First-principles data

compound; system; theory; remark; energy change on filling the oxygen vacancy from ½N2 (charge 0 before and -1 after, Fermi level at the conduction band edge, negative if favourable) [eV]; energy change on filling the oxygen vacancy from ½N2 (charge +2 before and -1 after, Fermi level at the conduction band edge, negative if favourable) [eV]
N_O defect in melt-quenched amorphous InGaZnO4 (quench rate: 3 K/ps); mean over sites; r2SCAN; "a learned potential made the glass; not checked against measurements, and a related check on crystals missed"; 0.16; 0.26